DFT results

Formula & System & Method & Remark & Result \\
\hline
pair of neutral Be and Ag atoms in vacuum & lowest state identified, spin-unrestricted SCF & scalar-relativistic r2SCAN & - & net number of unpaired electrons at 1.5 Å 1; net number of unpaired electrons at 1.6 Å 1; net number of unpaired electrons at 1.8 Å 1; net number of unpaired electrons at 2 Å 1 \\
pair of neutral O and Cd atoms in vacuum & lowest state identified, spin-unrestricted SCF & scalar-relativistic MP2 & unlike r2SCAN's & net number of unpaired electrons at 2 Å 0.00 \\
pair of neutral Ti and W atoms in vacuum & lowest state identified, spin-unrestricted SCF & scalar-relativistic LDA & unlike r2SCAN's & net number of unpaired electrons at 1.5 Å 0.00; net number of unpaired electrons at 1.8 Å 2 \\
pair of neutral He and Zr atoms in vacuum & lowest state identified, spin-unrestricted SCF & scalar-relativistic MP2 & unlike r2SCAN's & net number of unpaired electrons at 1.5 Å 2; net number of unpaired electrons at 1.6 Å 2; net number of unpaired electrons at 1.8 Å 2; net number of unpaired electrons at 2 Å 2; net number of unpaired electrons at 2.2 Å 2; net number of unpaired electrons at 2.4 Å 2 \\